formula; symmetry; case; theory; remark; result
ScZr7; Immm; neutral O(i), simulation box of 24 atoms; r²SCAN; -; electronic DOS in a window of about ±0.4 eV centered on the Fermi energy 0.853 states/eV per atom
Ag2InBSe4; I-4; P(Se), 1 of 16 replaced; HSE06; doubtful: a missing or small moment may come from starting with too little spin, or none; "calculated widest band gap in the vicinity of the Fermi level 1.171 eV; calculated electronic gap between occupied and empty levels 0.000 eV"
Nb3Al2; P4/mbm; (100) surface, 13.9 Å film; AM05; -; electron work function 3.79 eV
MgIn2GeN4; I-42m; Zn(Mg), 1 of 4 replaced; r²SCAN; -; substitution energy 1.66 eV
YCu2Ga2; I4/mmm; neutral Y vacancy, 25-atom cell, from the pure elements; GGA-PBEsol; -; formation enthalpy 4.37 eV
CdHgZn2Se4; Pm; neutral Zn vacancy (site 2 of 2), 32-atom cell, from the pure elements; r²SCAN+D4+SOC; doubtful: it includes the strain energy of another functional's geometry; formation enthalpy 3.37 eV
Y3RhGa3Sn2; -; (10-10)-oriented slab, about 12 Å thick, orientation given in the ordered crystal's axes, with germanium in place of the outermost tin; HSE12s; -; electronic DOS in a window of about ±0.2 eV centered on the Fermi energy 0.282 states/eV per atom
NiAs-type IrSb; -; (11-20) facet, 6.0 Å thick film; optPBE-vdW; -; electron work function 4.97 eV
VMoO5; P4/n; Na substituting for Mo, 1 in 4; GGA-PBEsol; -; "DOS spin polarization near EF -26.29 %; largest single-site spin moment (m_max) 0.108 μ_B"
Al4Zr2C5; R-3m; Fe(Al) (site 2 of 2), 1 of 12 replaced; GGA-PBEsol; -; substitution energy 1.29 eV
rocksalt NpTe; -; (110) facet, 8.6 Å thick film; r²SCAN; doubtful: it includes the strain energy of another functional's geometry; γ_surf 0.39 J m⁻²
Ta4NbV3C4; P3m1; neutral Ta vacancy (site 3 of 4), 48-atom cell; GGA-PBEsol; -; calculated electronic gap between occupied and empty levels 0.000 eV